DFT results

An O atom (bonded to C, and to Hf of the surface) of intact adsorbed CF3COOH on amorphous HfO2 with a surface OH density of 6.7 nm⁻² (surface coverage 0.84 nm⁻²) was studied in r2SCAN+rVV10 (remark: one small patch, and a learned potential made the glass; at best metastable, as a reacted form is lower; a bond of the surface opens), where its bond length O-C equals 1.31 Å, its bond length O-Hf (to the surface) equals 2.18 Å and its height above the adsorbate-free surface's top heavy atom equals -0.5 Å. The band of the Zr-Cl stretch of Cl bonded to Zr (mixed with the skeletal bend at Hf bonded to five O; one mode per cell) at the reacting site after the step Hf-O-H* + ZrCl4 → Hf-O-ZrCl3* + HCl (earlier: HfCl4 binds at O-H and loses Cl as HCl, then H2O replaces the grafted group's Cl with OH, releasing HCl (three times)) on (101)-oriented alpha-cristobalite SiO2 with 4.9 Q3 Si-OH surface sites per nm² (simulation cell of 1.6 nm²) was studied in rev-vdW-DF2 (remark: not checked against measurements; the product may have lower forms; less sure, as it couples to atoms that were held), where its infrared intensity (per cell, field normal to the surface) equals 0.2 km/mol.